DFT results

Rb2PtAs2S6 in P-3, trigonal | r2SCAN+SOC | valence spin splitting: 0.00 meV | valence spin splitting coefficient α: 0.00 eV Å | conduction spin splitting: 0.00 meV | conduction spin splitting coefficient α: 0.00 eV Å
bøgvadite (Na2Ba2SrAl4F20) | r2SCAN+SOC | valence spin splitting: 0.00 meV | valence spin splitting coefficient α: 0.00 eV Å | conduction spin splitting: 0.00 meV | conduction spin splitting coefficient α: 0.00 eV Å
KTlCl4 in I41/a, tetragonal | r2SCAN+SOC | valence spin splitting: 0.00 meV | valence spin splitting coefficient α: 0.00 eV Å | conduction spin splitting: 0.00 meV | conduction spin splitting coefficient α: 0.00 eV Å
BaAl4As2O12 in I4/m, tetragonal | r2SCAN+SOC | valence spin splitting: 0.00 meV | valence spin splitting coefficient α: 0.00 eV Å | conduction spin splitting: 0.00 meV | conduction spin splitting coefficient α: 0.00 eV Å